First-principles data

With LDA, we obtain for rutile TiO2 with 1 Ge for Ti in 8 formula units ((110) film at 0% biaxial strain, space group C2/m, the ideal rutile cell's axes a ≤ b, single domain at 0 K and fixed strain) (remark: the same calculation in r2SCAN+rVV10 missed its lab check; for one orientation of the dopants; undoped rutile TiO2 comes out much too soft) a smallest principal component of the static permittivity tensor of 124, an intermediate principal value of the static permittivity tensor of 129 and a maximum static dielectric eigenvalue ε_max of 151.

With LDA, we obtain for perovskite SrTiO3:La,Al (1 La_Sr + 1 Al_Ti per 4 f.u.) (lowest arrangement found, (110) film clamped to the lattice of SrRuO3, space group P1, pseudocubic axes a ≤ b, single domain at 0 K and fixed strain) (remark: the same calculation in r2SCAN+rVV10 missed its lab check; functionals disagree on how polar it is; for one orientation of the dopants; the cell is polar, so this may be a frozen ferroelectric's response; omits the quantum motion that keeps real SrTiO3 non-polar) a smallest principal component of the static permittivity tensor of 61.2, an intermediate principal value of the static permittivity tensor of 93.4 and a maximum static dielectric eigenvalue ε_max of 194.

Calculations on rutile TiO2 codoped with 1 Dy_Ti and 1 Ta_Ti per 8 f.u. (stress-free monoclinic cell (Cm), most stable ordering examined, axes of the rutile prototype with a ≤ b, constant-strain values for one domain at 0 K) with LDA (remark: the same calculation in r2SCAN+rVV10 missed its lab check; the cell is polar, so this may be a frozen ferroelectric's response; its symmetry isn't settled; undoped rutile TiO2 comes out much too soft) yield a smallest principal component of the static permittivity tensor of 85.3, an intermediate principal value of the static permittivity tensor of 106 and a lower bound on the highest principal static permittivity of 130.

With r2SCAN+rVV10 with PBEsol's Born charges and ε∞, we obtain for rutile TiO2 with 1 Si for Ti in 8 formula units ((110) film clamped to the lattice of RuO2, space group P1, the ideal rutile cell's axes a ≤ b, single domain at 0 K and fixed strain) (remark: this method missed its lab check; a very soft mode makes the permittivity uncertain normal to the film; for one orientation of the dopants; the cell is polar, so this may be a frozen ferroelectric's response; undoped rutile TiO2 comes out much too soft) a smallest principal component of the static permittivity tensor of 107, an intermediate principal value of the static permittivity tensor of 158 and a maximum static dielectric eigenvalue ε_max of 318.

Calculations on TiO2 in the rutile structure with Y on 2 of the Ti sites and 1 O site left vacant in 8 formula units (lowest-energy config. found, (101) film strained to match MoO2, s.g. P1, ideal rutile axes, monodomain, 0 K, const. strain) with GGA-PBEsol (remark: the same calculation in r2SCAN+rVV10 missed its lab check; undoped rutile TiO2 comes out much too soft) yield a smallest principal component of the static permittivity tensor of 14.2, an intermediate principal value of the static permittivity tensor of 43.7 and a maximum static dielectric eigenvalue ε_max of 45.6.

Calculations on a cell of 16 MgO formula units in the NaCl structure with 1 Be substituting for Mg ((111) film at +2% biaxial strain, space group Cm, pseudocubic axes a ≤ b ≤ c, single domain at 0 K and fixed strain) with GGA-PBEsol (remark: the same calculation in r2SCAN+rVV10 missed its lab check; r2SCAN+rVV10 misses the rise in permittivity seen in real (Be,Mg)O films) yield a smallest principal component of the static permittivity tensor of 10.9, an intermediate principal value of the static permittivity tensor of 11.2 and a maximum static dielectric eigenvalue ε_max of 11.5.

With GGA-PBEsol, we obtain for the perovskite modification of LaScO3 ((111) film at 0% biaxial strain, space group Pnma, pseudocubic axes a ≤ b ≤ c, single domain at 0 K and fixed strain) (remark: not checked against measurements; functionals give different space groups) a smallest principal component of the static permittivity tensor of 30.6, an intermediate principal value of the static permittivity tensor of 32.8 and a maximum static dielectric eigenvalue ε_max of 33.9.

Calculations on Ti-site-substituted SrTiO3 in the perovskite structure (1 Zr per 4 f.u.) ((111) film at -2% biaxial strain, space group P1, pseudocubic axes a ≤ b ≤ c, single domain at 0 K and fixed strain) with GGA-PBEsol (remark: the same calculation in r2SCAN+rVV10 missed its lab check; a very soft mode makes the permittivity uncertain normal to the film; for one orientation of the dopants; the cell is polar, so this may be a frozen ferroelectric's response; omits the quantum motion that keeps real SrTiO3 non-polar) yield a smallest principal component of the static permittivity tensor of 54.1, an intermediate principal value of the static permittivity tensor of 189 and a maximum static dielectric eigenvalue ε_max of 472.

Calculations on anatase-phase TiO2 with 1 Ti replaced by Al and 1 O replaced by Cl in a cell of 8 formula units (lowest in energy of the arrangements tried, relaxed to σij = 0, P1 space group, ideal anatase frame with a ≤ b, one domain, fixed-strain response at 0 K) with LDA (remark: the same calculation in r2SCAN+rVV10 missed its lab check; the cell is polar, so this may be a frozen ferroelectric's response) yield a smallest principal component of the static permittivity tensor of 22.9, an intermediate principal value of the static permittivity tensor of 37.5 and a maximum static dielectric eigenvalue ε_max of 67.8.

Calculations on perovskite SrTiO3 with 3 Ba for Sr in 4 formula units (lowest arrangement found, (111) film clamped to the lattice of SrRuO3, space group Pm, pseudocubic axes a ≤ b ≤ c, single domain at 0 K and fixed strain) with r2SCAN+rVV10 with PBEsol's Born charges and ε∞ (remark: this method missed its lab check; functionals disagree over twofold along one direction; for one orientation of the dopants; the cell is polar, so this may be a frozen ferroelectric's response; omits the quantum motion that keeps real SrTiO3 non-polar) yield a smallest principal component of the static permittivity tensor of 63.3, an intermediate principal value of the static permittivity tensor of 97.8 and a maximum static dielectric eigenvalue ε_max of 99.6.

With GGA-PBEsol, we obtain for TiO2 in the rutile structure ((101) film strained 25% of the way to the lattice of WO2, space group P1, the ideal rutile cell's axes, single domain at 0 K and fixed strain) (remark: the same calculation in r2SCAN+rVV10 missed its lab check; its symmetry isn't settled; undoped rutile TiO2 comes out much too soft) a smallest principal component of the static permittivity tensor of 170, an intermediate principal value of the static permittivity tensor of 204 and a maximum static dielectric eigenvalue ε_max of 620.

Calculations on a cell of 16 MgO formula units in the NaCl structure with 4 Be substituting for Mg (lowest arrangement found, stress-free, space group Pmn21, pseudocubic axes a ≤ b ≤ c, single domain at 0 K and fixed strain) with r2SCAN+rVV10 with PBEsol's Born charges and ε∞ (remark: this method missed its lab check; r2SCAN+rVV10 misses the rise in permittivity seen in real (Be,Mg)O films) yield a smallest principal component of the static permittivity tensor of 8.08, an intermediate principal value of the static permittivity tensor of 8.63 and a maximum static dielectric eigenvalue ε_max of 8.93.